DFT results

Task: estimate the DFT-r2SCAN result for Pt<sub>6</sub>GaPb in P4/mmm.
Answer: a 4.007 angstrom, c lattice constant 8.023 angstrom, volumetric mass density 18.65 g/cm³, mean nearest-neighbour (NN) spacing 2.761 angstrom, shortest Pb–X distance (X in the first shell) 2.834 angstrom and maximum distance from Pb to its first-shell neighbors 2.937 angstrom

Task: estimate the DFT-PBEsol result for a sheet of ZrSnSe4 (+1% uniaxial strain along a shortest lattice vector).
Answer: in-plane strain perpendicular to the loading direction -0.479 %

Task: estimate the PBE+D3(BJ) result for HfZrTa<sub>2</sub>Te<sub>8</sub> in P2/m (under uniaxial strain of -1.2% in the [010] direction).
Answer: near-Fermi-level density of states (DOS, window half-width ≈ 0.4 eV) 0.479 states/eV per atom, ΔE vs. the undeformed cell 1.076 meV atom⁻¹ and uniaxial tensile stress (negative in compression) -1.100 GPa

Q: What does DFT-PBEsol give for Al₃Mn₂Y in #191?
A: The calculated bandgap energy is 0.00 eV.

Task: estimate the DFT-PBE result for GaAl4P5 in Imm2 (on the lattice of GaAl4As5).
Answer: calculated bandgap energy 1.79 eV

Task: estimate the DFT-PBEsol result for ReMnAl<sub>2</sub>Sn<sub>2</sub> in P-4m2.
Answer: formation energy from the elements -0.03 eV per atom

Q: What does DFT-PBE give for a 2D sheet of InGaS<sub>2</sub> (-2% in-plane biaxial strain)?
A: The m<sub>e</sub>* is 0.23 m₀.

Task: estimate the DFT-r2SCAN result for Ag<sub>2</sub>MnCoO<sub>3</sub> in P2<sub>1</sub>2<sub>1</sub>2<sub>1</sub>.
Answer: calculated gap between occupied and unoccupied bands at the sampled k-points (may overestimate the band gap, reported as 0 below 0.1 eV) 0.22 eV

Task: estimate the DFT-HSE06 result for a 2D sheet of Bi<sub>2</sub>Sb<sub>2</sub>SeTe<sub>5</sub>.
Answer: calculated direct band gap 1.435 eV

Task: estimate the DFT-r2SCAN result for Ba<sub>2</sub>Co<sub>3</sub>O<sub>5</sub> in Immm.
Answer: largest local magnetic moment (spin contribution) 2.480 μB

Task: estimate the DFT-PBEsol result for Ni<sub>4</sub>ZnO<sub>5</sub> in Immm.
Answer: a 2.933 angstrom, lattice constant b 4.187 angstrom, c lattice constant 14.60 angstrom, volumetric mass density 7.040 g/cm³, mean nearest-neighbour (NN) spacing 2.054 angstrom and shortest Ni–X distance (X in the first shell) 2.039 angstrom

Q: What does TPSS give for Al<sub>3</sub>NPSb in P3m1?
A: The atomic volume is 19.2 Å³ per atom.